DFT results

With HSE06, we obtain for the zinc-nickel pair (Zn_Si–Ni_i) in diamond cubic silicon (charge 0, spin 1, about C3v symmetry, nucleus: Si with 4 Si at 2.36 Å, 5.99 Å from the atom with the most spin, mean of 6 alike) (remark: the ground state is unsure; the isotropic part lacks core polarization) a ²⁹Si A-tensor principal component of least magnitude of -5.30 MHz, a ²⁹Si A-tensor principal component of second-largest magnitude of -5.50 MHz and a largest-magnitude principal value of the ²⁹Si hyperfine tensor of -9.37 MHz. Calculations on substitutional gold on the silicon site in 4H-silicon carbide [P63mc, No. 186] (4H polytype, charge -1, spin 1, on the hexagonal site of Si, about Cs symmetry, nucleus: Si with 4 C at 1.83 to 1.89 Å, 3.16 Å from the atom with the most spin, mean of 2 alike) with HSE06 (remark: the ground state is unsure; the isotropic part lacks core polarization) yield a ²⁹Si A-tensor principal component of least magnitude of 8.79 MHz, a ²⁹Si A-tensor principal component of second-largest magnitude of 9.00 MHz and a largest-magnitude principal value of the ²⁹Si hyperfine tensor of 9.50 MHz.